Simulation summary

Task: estimate the HSE06 on r2SCAN geometries result for an O atom (bonded to 1 In, 2 Ga and 1 Zn at 1.83 to 2.15 Å) in amorphous InGaZnO4 (a-InGaZnO4) (undefected host, quenched structure no. 2) (remark: such values missed their lab check; a learned potential made the glass).
Answer: ¹⁷O QCC (C_Q) -2.85 MHz